Relaxed structures from a DFT study of a free-standing 1.22 nm thick (100) film of PtAl (P213); 10 atomic layers, both faces Al/Pt-terminated and cut 0.92 Å above the next Al/Pt layer, with 4.2 Cl atoms/nm² adsorbed in an ordered layer on the top face

They can include metastable forms, forms that only their symmetry keeps from distorting, and reference structures, such as a clean host or a free molecule. Many lattices were held, and may come from another functional.

A film (10 Al, 1 Cl and 10 Pt atoms), relaxed in PBEsol:
21
Lattice="4.8774 0 0 0 4.8774 0 0 0 25.7" pbc="T T F"
Al 0.803 1.772 7.628
Pt 1.692 4.154 7.68
Al 4.138 4.114 8.319
Pt 3.243 1.68 8.434
Pt 0.758 0.781 10.011
Al 1.729 3.201 9.982
Al 3.213 0.788 10.844
Pt 4.162 3.24 10.855
Al 0.774 1.719 12.397
Pt 1.716 4.152 12.399
Pt 3.212 1.713 13.275
Al 4.152 4.156 13.29
Pt 0.745 0.828 14.809
Al 1.693 3.231 14.808
Al 3.19 0.795 15.711
Pt 4.143 3.202 15.689
Pt 1.645 4.173 17.145
Al 0.709 1.698 17.462
Al 4.079 4.231 18.036
Pt 3.176 1.757 18.075
Cl 1.339 1.846 19.777

A film (10 Al, 1 Cl and 10 Pt atoms), relaxed in PBEsol:
21
Lattice="4.8774 0 0 0 4.8774 0 0 0 25.7" pbc="T T F"
Al 0.852 1.859 7.592
Pt 1.742 4.241 7.639
Al 4.188 4.196 8.286
Pt 3.29 1.759 8.397
Al 1.776 3.285 9.944
Pt 0.806 0.865 9.968
Al 3.262 0.868 10.814
Pt 4.209 3.319 10.81
Al 0.824 1.798 12.359
Pt 1.765 4.226 12.35
Pt 3.263 1.795 13.247
Al 4.193 4.226 13.254
Pt 0.809 0.876 14.746
Al 1.77 3.31 14.793
Al 3.258 0.859 15.69
Pt 4.226 3.319 15.684
Pt 1.733 4.202 17.16
Al 0.857 1.742 17.252
Pt 3.282 1.813 17.976
Al 4.174 4.336 18.18
Cl 4.098 3.181 20.077

A film (10 Al, 1 Cl and 10 Pt atoms), relaxed in r2SCAN:
21
Lattice="4.8774 0 0 0 4.8774 0 0 0 25.7" pbc="T T F"
Al 0.847 1.853 7.581
Pt 1.73 4.227 7.604
Al 4.182 4.2 8.28
Pt 3.291 1.757 8.374
Al 1.777 3.293 9.925
Pt 0.816 0.876 9.958
Al 3.264 0.875 10.808
Pt 4.205 3.331 10.795
Pt 1.76 4.22 12.349
Al 0.824 1.798 12.353
Pt 3.268 1.79 13.241
Al 4.191 4.224 13.255
Pt 0.814 0.878 14.749
Al 1.768 3.31 14.799
Al 3.255 0.852 15.697
Pt 4.218 3.32 15.686
Pt 1.728 4.182 17.178
Al 0.851 1.724 17.252
Pt 3.283 1.784 17.979
Al 4.175 4.314 18.213
Cl 4.127 3.264 20.142

A film (10 Al, 1 Cl and 10 Pt atoms), relaxed in PBEsol:
21
Lattice="4.8774 0 0 0 4.8774 0 0 0 25.7" pbc="T T F"
Al 0.754 1.798 7.646
Pt 1.642 4.181 7.699
Al 4.088 4.139 8.338
Pt 3.193 1.703 8.451
Pt 0.695 0.806 10.026
Al 1.666 3.22 9.999
Al 3.15 0.808 10.864
Pt 4.098 3.257 10.866
Al 0.699 1.738 12.418
Pt 1.638 4.172 12.404
Pt 3.134 1.729 13.301
Al 4.069 4.168 13.306
Pt 0.68 0.826 14.826
Al 1.628 3.262 14.831
Al 3.136 0.801 15.746
Pt 4.082 3.245 15.732
Pt 1.637 4.174 17.233
Al 0.767 1.72 17.319
Pt 3.198 1.856 18.072
Al 4.101 4.232 18.215
Cl 3.881 0.582 20.115

A film (10 Al, 1 Cl and 10 Pt atoms), relaxed in r2SCAN:
21
Lattice="4.8774 0 0 0 4.8774 0 0 0 25.7" pbc="T T F"
Al 0.741 1.791 7.634
Pt 1.623 4.167 7.661
Al 4.075 4.141 8.33
Pt 3.187 1.699 8.426
Pt 0.704 0.817 10.017
Al 1.665 3.23 9.978
Al 3.152 0.817 10.858
Pt 4.091 3.271 10.852
Al 0.704 1.743 12.41
Pt 1.636 4.17 12.403
Pt 3.143 1.732 13.296
Al 4.072 4.172 13.31
Pt 0.689 0.841 14.827
Al 1.634 3.276 14.836
Pt 4.084 3.262 15.737
Al 3.14 0.812 15.759
Pt 1.628 4.188 17.25
Al 0.764 1.733 17.321
Pt 3.197 1.841 18.084
Al 4.094 4.231 18.245
Cl 3.914 0.481 20.178
